Simulation summary

With DFT-r2SCAN, we obtain for the (10-10) surface of Pt2Al3 (P-3m1) (ending in half a plane of Al over PtAl) a work function of 4.22 eV.

With r²SCAN+rVV10, we obtain for monoclinic TiTaS₄ (C2/m, monoclinic) a layer strain when freed of 0.0 %, a layer spacing in the crystal of 5.86 Å and a shortest contact between layers of 3.49 Å.

Calculations on the cubic GdH₂(111) surface (Fm3̄m, cubic) (outermost layer H, subsurface Gd) with DFT-r2SCAN yield a work function of 2.86 eV.

With r²SCAN+rVV10 with HSE06 band edges, we obtain for interstitial zinc (Znᵢ) in rhombohedral GeTe (in the growth environment that most promotes this defect) a formation energy with Fermi level in mid gap of 2.61 eV.

With DFT-HSE06, we obtain for interstitial phosphorus diffusion in β-Ga₂O₃ (q=+3) a migration barrier (along [0 1 0]) of 2.11 eV.

With DFT-r2SCAN, we obtain for the tetragonal HfFe₄Al₈(101) surface (I4/mmm, tetragonal) (outermost layer HfFe₂Al₂, subsurface Al and, on the other side, outermost layer Al, subsurface Al and Fe₂Al₂) a mean surface energy of 1.99 J/m² and a mean tensile surface stress averaged over directions of 0.8 N/m.

With DFT-r2SCAN, we obtain for a neutral Ti vacancy in AlTi3N4 (Pm-3m) (Ti-rich) a unrelaxed formation energy of 3.41 eV and a change of net moment of 0.0 μB.

With r²SCAN+rVV10 with HSE06 band edges, we obtain for a sulfur antisite on the tin site (S_Sn) in monoclinic SnGeS₃ (P2₁/c, monoclinic) (in the growth environment that most promotes this defect) (remark: further charges may be stable) a formation energy with Fermi level at valence band top (charge +2) of 1.72 eV, a formation energy with Fermi level at valence band top (charge +1) of 1.84 eV and a formation energy with Fermi level at valence band top (charge 0) of 1.99 eV.

With RPA+ on HSE06's orbitals, we obtain for interstitial antimony diffusion in diamond-cubic C (q=0, unpaired electrons: 1) (remark: r2SCAN's value in the smaller cell, where this and the later corrections are taken, differs from the larger cell's by 0.35 eV; The program warned of lost_moment) a migration barrier (in all three dimensions) of 5.84 eV.

With DFT-HSE06, we obtain for a random alloy of Sn0.952Nb0.048Se2 (P-3m1) a calculated band gap of 0.60 eV.

With DFT-r2SCAN, we obtain for the tetragonal CuAg₅(100) surface (P4/mmm, tetragonal) (outermost layer 3 Ag, subsurface CuAg₂) a work function of 4.21 eV.

With DFT-HSE06, we obtain for substitutional lithium on the magnesium site (Li_Mg) in orthorhombic Mg₂SiO₄ (Cmc2₁, orthorhombic) (4a site at (0, 0.36, 0.17)) (remark: further charges may be stable) a transition level above valence band (0/-1) of 0.64 eV and a transition level below conduction band (0/-1) of 6.11 eV.

With r²SCAN+rVV10, we obtain for the orthorhombic VF₅(001) surface (Pnma, orthorhombic) (outermost layer half a layer of F, subsurface F, from the bulk band edges) an electron affinity of 7.58 eV.

Calculations on rhombohedral Ba₂Rh₂Zn (R3̄m, rhombohedral) with r²SCAN+rVV10 yield a layer work function of 2.07 eV, a layer thickness between outermost nuclei of 4.68 Å, a layer strain when freed of -0.6 %, a layer spacing in the crystal of 9.30 Å and a shortest contact between layers of 4.20 Å.

Calculations on Sr on Hf's site next to Ta on Hf's site in HfO2 (Pca21) with PBE0 (remark: some electrons of Sr_Hf–Ta_Hf(-4) may be the host's own) yield a binding energy (positive if they attract) (Sr_Hf(-2) + Ta_Hf(-2) → Sr_Hf–Ta_Hf(-4)) of -0.10 eV.

Calculations on interstitial hydrogen (Hᵢ) in monoclinic RbGaCr₂O₈ (C2/m, monoclinic) with r²SCAN with HSE06 band edges yield a zero phonon line (hole capture at charge 0) of 2.24 eV, a relaxation energy (hole capture at charge 0) of 0.93 eV, an emission peak if radiative (hole capture at charge 0) of 1.32 eV and an emission width at 300 K (hole capture at charge 0) of 0.70 eV.

Calculations on substitutional ruthenium on the tantalum site (Ru_Ta) in B-Ta₂O₅ with r²SCAN with HSE06 band edges (remark: further charges may be stable) yield a unpaired electrons (charge +3) of 0.00, a unpaired electrons (charge +2) of 1, a unpaired electrons (charge +1) of 2, a unpaired electrons (charge 0) of 3, a unpaired electrons (charge -1) of 2 and a unpaired electrons (charge -2) of 1.

Calculations on the orthorhombic BaSi₂O₂N₂(100) surface (Pbcn, orthorhombic) (outermost layer half a layer of Ba, subsurface O, from the bulk band edges) with DFT-HSE06 yield an ionization potential of 3.17 eV.

With DFT-r2SCAN, we obtain for the hexagonal HoHg₃(101̄0) surface (P6₃/mmc, hexagonal) (outermost layer 2 Hg, subsurface HoHg) a surface energy of 0.63 J/m².

Calculations on a neutral cobalt monovacancy (V_Co) in hexagonal Ho₆CoTe₂ (P6̄2m, hexagonal) (Co-rich regime) with r²SCAN+rVV10 yield a formation energy of 0.98 eV.

With r²SCAN with HSE06 band edges, we obtain for a gallium monovacancy (V_Ga) in triclinic Lu₅GaS₉ (P1̄, triclinic) (remark: further charges may be stable) a transition level above valence band (-1/-3) of 1.77 eV and a transition level below conduction band (-1/-3) of 0.99 eV.

Calculations on substitutional selenium on the sulfur site (Se_S) in orthorhombic AgAlP₂S₆ (Fdd2, orthorhombic) (16b site (0.02, 0.24, 0.5), under growth conditions most favorable to the defect) with r²SCAN with HSE06 band edges (remark: further charges may be stable) yield a formation energy with Fermi level at valence band top (charge 0) of 0.04 eV.

With DFT-r2SCAN, we obtain for the (0001) surface of HfZr3N4 (R-3m) (ending in half a plane of Hf over N) an outer atoms move out from slab middle (Hf) of -0.23 Å.

Calculations on the (110) surface of KTl2MoF6 (Fm-3m) (ending in 2 F over KTl2MoF2, from the bulk band edges) with r²SCAN+U yield an electron affinity of 2.61 eV.